DFT results

| compound | symmetry | theory | result |
|---|---|---|---|
| ZnY$_{6}$Ge$_{2}$S$_{14}$ | P3, trigonal | r2SCAN meta-GGA | 3p orbital population per S atom (occupied states) 4.7; band center ε_3p − E$_{VBM}$ of occupied S states -2.21 eV |
| C$_{10}$H$_{9}$BrRu | P2$_{1}$/m, monoclinic | r2SCAN+rVV10 | 4d orbital population per Ru atom (occupied states) 6.8; band center ε_4d − E$_{VBM}$ of occupied Ru states -0.72 eV; 2p orbital population per C atom (occupied states) 3.1; 1s orbital population per H atom (occupied states) 0.7; band center ε_1s − E$_{VBM}$ of occupied H states -6.70 eV; 4p orbital population per Br atom (occupied states) 5.1 |
| ZnGdCsSe$_{3}$ | Cmcm, orthorhombic | r2SCAN+rVV10 | 5p orbital population per Cs atom (occupied states) 6.0; band center ε_5p − E$_{VBM}$ of occupied Cs states -7.86 eV; 5d orbital population per Gd atom (occupied states) 1.9; 4f orbital population per Gd atom (occupied states) 7.1; band center ε_4f − E$_{VBM}$ of occupied Gd states -4.33 eV; 3d orbital population per Zn atom (occupied states) 10 |
| Ir$_{5}$Ta$_{4}$Hf | P4/mmm, tetragonal | r2SCAN meta-GGA | 5d orbital population per Hf atom (occupied states) 3.1; centre of gravity of the occupied Hf 5d states with respect to the Fermi energy -3.08 eV; 5d orbital population per Ta atom (occupied states) 3.9; centre of gravity of the occupied Ta 5d states with respect to the Fermi energy -3.01 eV; 5d orbital population per Ir atom (occupied states) 7.9; centre of gravity of the occupied Ir 5d states with respect to the Fermi energy -3.43 eV |
| Ta$_{2}$AcTlO$_{7}$ | P4/mmm, tetragonal | r2SCAN meta-GGA | 6s orbital population per Tl atom (occupied states) 1.9; band center ε_6s − E$_{VBM}$ of occupied Tl states -2.74 eV; 6p orbital population per Tl atom (occupied states) 0.4; band center ε_6p − E$_{VBM}$ of occupied Tl states -2.65 eV; 6d orbital population per Ac atom (occupied states) 1.0; band center ε_6d − E$_{VBM}$ of occupied Ac states -2.69 eV |
| BeCdSe$_{2}$ | P$\bar{4}$m2, tetragonal | r2SCAN meta-GGA | 4d orbital population per Cd atom (occupied states) 10; band center ε_4d − E$_{VBM}$ of occupied Cd states -8.14 eV; 4p orbital population per Se atom (occupied states) 4.8; band center ε_4p − E$_{VBM}$ of occupied Se states -2.56 eV |
| Ba5Ga6O14 | Cmc21 | r2SCAN meta-GGA | 5p orbital population per Ba atom (occupied states) 5.9; band center ε_5p − E$_{VBM}$ of occupied Ba states -10.34 eV; 4s orbital population per Ga atom (occupied states) 0.5; band center ε_4s − E$_{VBM}$ of occupied Ga states -5.05 eV; 4p orbital population per Ga atom (occupied states) 0.8; band center ε_4p − E$_{VBM}$ of occupied Ga states -2.80 eV |
| Al$_{2}$FeTa$_{3}$C | Fd$\bar{3}$m, cubic | r2SCAN meta-GGA | 5d orbital population per Ta atom (occupied states) 4.0; centre of gravity of the occupied Ta 5d states with respect to the Fermi energy -2.92 eV; 3d orbital population per Fe atom (occupied states) 6.9; centre of gravity of the occupied Fe 3d states with respect to the Fermi energy -2.16 eV; 3p orbital population per Al atom (occupied states) 2.5; centre of gravity of the occupied Al 3p states with respect to the Fermi energy -3.49 eV |
| K4CaU3O12 | Im-3m | r2SCAN meta-GGA | 2p orbital population per O atom (occupied states) 4.7; band center ε_2p − E$_{VBM}$ of occupied O states -1.87 eV |
| CoBaP | Cmce, orthorhombic | r2SCAN meta-GGA | 5p orbital population per Ba atom (occupied states) 6.0; centre of gravity of the occupied Ba 5p states with respect to the Fermi energy -13.81 eV; 3d orbital population per Co atom (occupied states) 8.0; centre of gravity of the occupied Co 3d states with respect to the Fermi energy -1.87 eV; 3p orbital population per P atom (occupied states) 4.3; centre of gravity of the occupied P 3p states with respect to the Fermi energy -3.47 eV |
| SnZn$_{4}$Pd$_{3}$La$_{2}$ | P$\bar{4}$m2, tetragonal | r2SCAN meta-GGA | 3d orbital population per Zn atom (occupied states) 10; centre of gravity of the occupied Zn 3d states with respect to the Fermi energy -7.42 eV; 5s orbital population per Sn atom (occupied states) 1.5; centre of gravity of the occupied Sn 5s states with respect to the Fermi energy -7.69 eV; 5p orbital population per Sn atom (occupied states) 3.3; centre of gravity of the occupied Sn 5p states with respect to the Fermi energy -3.00 eV |
| Fe$_{3}$VP$_{6}$O$_{24}$ | R3, rhombohedral | r2SCAN+U | 3d orbital population per Fe atom (occupied states) 5.6; centre of gravity of the occupied Fe 3d states with respect to the Fermi energy -5.65 eV; 3d orbital population per V atom (occupied states) 2.8; centre of gravity of the occupied V 3d states with respect to the Fermi energy -4.27 eV; 3p orbital population per P atom (occupied states) 1.0; centre of gravity of the occupied P 3p states with respect to the Fermi energy -5.00 eV |
| Ag2GeF7 | C2/c | r2SCAN meta-GGA | 4d orbital population per Ag atom (occupied states) 9.6; band center ε_4d − E$_{VBM}$ of occupied Ag states -1.44 eV; 4s orbital population per Ge atom (occupied states) 0.5; band center ε_4s − E$_{VBM}$ of occupied Ge states -8.36 eV; 4p orbital population per Ge atom (occupied states) 0.7; band center ε_4p − E$_{VBM}$ of occupied Ge states -5.71 eV |
| Y2Ni3Al5 | Cmc21 | r2SCAN meta-GGA | 4d orbital population per Y atom (occupied states) 2.3; centre of gravity of the occupied Y 4d states with respect to the Fermi energy -2.45 eV; 3d orbital population per Ni atom (occupied states) 8.9; centre of gravity of the occupied Ni 3d states with respect to the Fermi energy -2.03 eV; 3p orbital population per Al atom (occupied states) 2.2; centre of gravity of the occupied Al 3p states with respect to the Fermi energy -3.01 eV |
| Ti$_{4}$EuCa$_{3}$O$_{12}$ | Pm, monoclinic | r2SCAN meta-GGA | 2p orbital population per O atom (occupied states) 5.0; centre of gravity of the occupied O 2p states with respect to the Fermi energy -4.89 eV |
| Rh$_{2}$BaSi$_{2}$ | Fddd, orthorhombic | r2SCAN meta-GGA | 5p orbital population per Ba atom (occupied states) 6.0; centre of gravity of the occupied Ba 5p states with respect to the Fermi energy -13.64 eV; 4d orbital population per Rh atom (occupied states) 8.5; centre of gravity of the occupied Rh 4d states with respect to the Fermi energy -3.33 eV; 3p orbital population per Si atom (occupied states) 2.9; centre of gravity of the occupied Si 3p states with respect to the Fermi energy -3.53 eV |
| ZnMg$_{3}$Ca | P2$_{1}$/m, monoclinic | r2SCAN meta-GGA | 3d orbital population per Zn atom (occupied states) 10; centre of gravity of the occupied Zn 3d states with respect to the Fermi energy -7.47 eV |
| Ga$_{2}$PtIrLa | P4/nmm, tetragonal | r2SCAN meta-GGA | 5d orbital population per Pt atom (occupied states) 8.9; centre of gravity of the occupied Pt 5d states with respect to the Fermi energy -3.65 eV; 4s orbital population per Ga atom (occupied states) 1.1; centre of gravity of the occupied Ga 4s states with respect to the Fermi energy -6.95 eV; 4p orbital population per Ga atom (occupied states) 2.1; centre of gravity of the occupied Ga 4p states with respect to the Fermi energy -3.34 eV |
| La2YbNiPt2Pb3 | Amm2 | r2SCAN meta-GGA | 6s orbital population per Pb atom (occupied states) 1.5; centre of gravity of the occupied Pb 6s states with respect to the Fermi energy -8.84 eV; 6p orbital population per Pb atom (occupied states) 2.7; centre of gravity of the occupied Pb 6p states with respect to the Fermi energy -2.61 eV |
| Cr$_{5}$CuS$_{8}$ | F$\bar{4}$3m, cubic | r2SCAN meta-GGA | 3d orbital population per Cu atom (occupied states) 9.6; centre of gravity of the occupied Cu 3d states with respect to the Fermi energy -2.19 eV; 3d orbital population per Cr atom (occupied states) 4.7; centre of gravity of the occupied Cr 3d states with respect to the Fermi energy -2.55 eV; 3p orbital population per S atom (occupied states) 4.7; centre of gravity of the occupied S 3p states with respect to the Fermi energy -3.69 eV |
| Tl3PuS3 | P21/m | r2SCAN+rVV10 | 6s orbital population per Tl atom (occupied states) 1.8; band center ε_6s − E$_{VBM}$ of occupied Tl states -5.34 eV; 6p orbital population per Tl atom (occupied states) 1.0; 6d orbital population per Pu atom (occupied states) 2.0; 5f orbital population per Pu atom (occupied states) 5.3; band center ε_5f − E$_{VBM}$ of occupied Pu states -0.80 eV |
| YTiSbO6 | P-31c | r2SCAN meta-GGA | 4d orbital population per Y atom (occupied states) 1.0; band center ε_4d − E$_{VBM}$ of occupied Y states -2.50 eV; 3d orbital population per Ti atom (occupied states) 1.9; band center ε_3d − E$_{VBM}$ of occupied Ti states -2.77 eV; 5s orbital population per Sb atom (occupied states) 0.6; band center ε_5s − E$_{VBM}$ of occupied Sb states -7.24 eV |
| BaNiF5 | Immm | r2SCAN+U | 5p orbital population per Ba atom (occupied states) 6.0; band center ε_5p − E$_{VBM}$ of occupied Ba states -8.95 eV; 3d orbital population per Ni atom (occupied states) 7.9; band center ε_3d − E$_{VBM}$ of occupied Ni states -2.67 eV; 2p orbital population per F atom (occupied states) 5.7; band center ε_2p − E$_{VBM}$ of occupied F states -1.99 eV |
| PtGeAs | Pbca, orthorhombic | r2SCAN meta-GGA | 5d orbital population per Pt atom (occupied states) 8.8; band center ε_5d − E$_{VBM}$ of occupied Pt states -4.31 eV; 4s orbital population per Ge atom (occupied states) 1.5; band center ε_4s − E$_{VBM}$ of occupied Ge states -8.70 eV; 4p orbital population per Ge atom (occupied states) 2.5; band center ε_4p − E$_{VBM}$ of occupied Ge states -3.98 eV |
| InCd$_{2}$Hf | P4/mmm, tetragonal | r2SCAN meta-GGA | 5d orbital population per Hf atom (occupied states) 3.6; centre of gravity of the occupied Hf 5d states with respect to the Fermi energy -1.75 eV; 4d orbital population per Cd atom (occupied states) 9.9; centre of gravity of the occupied Cd 4d states with respect to the Fermi energy -9.21 eV; 5s orbital population per In atom (occupied states) 1.3; centre of gravity of the occupied In 5s states with respect to the Fermi energy -6.05 eV |
| SmNd$_{4}$Ce$_{3}$N$_{8}$ | R$\bar{3}$m, rhombohedral | r2SCAN meta-GGA | 5d orbital population per Ce atom (occupied states) 1.6; centre of gravity of the occupied Ce 5d states with respect to the Fermi energy -2.88 eV; 4f orbital population per Ce atom (occupied states) 1.0; centre of gravity of the occupied Ce 4f states with respect to the Fermi energy -1.11 eV; 5d orbital population per Nd atom (occupied states) 1.5; centre of gravity of the occupied Nd 5d states with respect to the Fermi energy -2.69 eV |
| TaZrCeN$_{3}$ | P2$_{1}$/m, monoclinic | r2SCAN meta-GGA | 5d orbital population per Ce atom (occupied states) 1.8; centre of gravity of the occupied Ce 5d states with respect to the Fermi energy -3.99 eV; 4f orbital population per Ce atom (occupied states) 1.1; centre of gravity of the occupied Ce 4f states with respect to the Fermi energy -1.42 eV; 4d orbital population per Zr atom (occupied states) 2.4; centre of gravity of the occupied Zr 4d states with respect to the Fermi energy -3.70 eV |
| Zr2Co2Ge | C2/c | r2SCAN meta-GGA | 4p orbital population per Ge atom (occupied states) 3.2; centre of gravity of the occupied Ge 4p states with respect to the Fermi energy -3.68 eV |
| TaCs2I4Cl2 | C2/m, #12 | r2SCAN+rVV10 | 5p orbital population per Cs atom (occupied states) 6.0; band center ε_5p − E$_{VBM}$ of occupied Cs states -8.59 eV; 5d orbital population per Ta atom (occupied states) 3.5; 5p orbital population per I atom (occupied states) 5.4; band center ε_5p − E$_{VBM}$ of occupied I states -2.58 eV; 3p orbital population per Cl atom (occupied states) 5.4 |
| C5H8BrCuF2NO2 | P21/m | r2SCAN+rVV10 | 2p orbital population per N atom (occupied states) 3.6; band center ε_2p − E$_{VBM}$ of occupied N states -4.83 eV; 1s orbital population per H atom (occupied states) 0.5; band center ε_1s − E$_{VBM}$ of occupied H states -6.40 eV; 3d orbital population per Cu atom (occupied states) 9.2; band center ε_3d − E$_{VBM}$ of occupied Cu states -1.64 eV |
| SnIn$_{5}$Mg$_{8}$ | I$\bar{4}$, tetragonal | r2SCAN meta-GGA | 5s orbital population per In atom (occupied states) 1.6; centre of gravity of the occupied In 5s states with respect to the Fermi energy -5.45 eV; 5p orbital population per In atom (occupied states) 3.0; centre of gravity of the occupied In 5p states with respect to the Fermi energy -2.56 eV; 5s orbital population per Sn atom (occupied states) 1.8; centre of gravity of the occupied Sn 5s states with respect to the Fermi energy -7.11 eV |
| Nb$_{2}$CrTe$_{6}$ | P$\bar{1}$, triclinic | r2SCAN+rVV10 | 4d orbital population per Nb atom (occupied states) 4.3; centre of gravity of the occupied Nb 4d states with respect to the Fermi energy -2.53 eV; 3d orbital population per Cr atom (occupied states) 5.0; centre of gravity of the occupied Cr 3d states with respect to the Fermi energy -1.99 eV; 5s orbital population per Te atom (occupied states) 1.8; centre of gravity of the occupied Te 5s states with respect to the Fermi energy -11.16 eV |